DFT results

r2SCAN+rVV10 run on RuS2(100) (Pa-3) on BaTiO3(100) (P4mm) finished: W_sep = 0.999 J m⁻², d_min (film–substrate) = 2.58 Å, interface dipole Δ = -0.830 eV
r2SCAN+rVV10 run on YF3(010) (Pnma) on ZrO2(100) (P42/nmc) finished: W_sep = 1.26 J m⁻², d_min (film–substrate) = 2.06 Å, interface dipole Δ = 1.48 eV
r2SCAN+rVV10 run on Bi2In4S9(100) (P21/m) on Si(110) (Fd-3m) finished: W_sep = 0.956 J m⁻², d_min (film–substrate) = 2.19 Å, interface dipole Δ = -0.0839 eV
r2SCAN+rVV10 run on Pm-3m YPd3(100) on Pm-3m ScF3(100) (remark: this method failed a lab check: work of separation) finished: W_sep = 0.825 J m⁻²
r2SCAN+rVV10 run on Fddd TiSi2(111) on P63/mmc Mg(10-11), fit 4 finished: W_sep = 1.60 J m⁻², d_min (film–substrate) = 2.55 Å, interfacial contact potential = 0.703 eV
r2SCAN+rVV10 run on Ti(10-11) (P63/mmc) on SiS2(010) (Ibam) (remark: this method failed a lab check: work of separation) finished: W_sep = 2.49 J m⁻²
r2SCAN+rVV10 run on Fm-3m CdO(100) on Fm-3m K2PtCl6(100) finished: W_sep = 0.302 J m⁻², d_min (film–substrate) = 2.78 Å, interface dipole Δ = -0.117 eV
r2SCAN+rVV10 run on Hf3AlN(021) (Cmcm) on NaBr(100) (Fm-3m) (remark: this method failed a lab check: work of separation) finished: W_sep = 0.508 J m⁻²